Computed values

PbGe2SSeTe [I4mm] by PBEsol -> lowest optical phonon frequency at Γ (imaginary shown as negative) -88.30 cm-1
ZnNi4AlP [P4/mmm] by PBEsol -> lowest optical phonon frequency at Γ (imaginary shown as negative) 141.0 cm-1, 300 K lattice-scattering resistivity in the basal plane 21.81 μΩ-cm, phonon-limited resistivity along the c axis at 300 K 11.77 μΩ-cm, electron-phonon interaction constant lambda 0.400, mean free path le of conduction electrons at 300 K 7.276 nm
epsilon-Ag3Sn, under uniaxial strain of +1.5% in the [010] direction by HSE06 -> lowest optical phonon frequency at Γ (imaginary shown as negative) 62.94 cm-1
Ta2TiCo9 [P-3m1], -1.5% isotropic strain within the (0001) plane by EAM (force field) -> lowest optical phonon frequency at Γ (imaginary shown as negative) 88.90 cm-1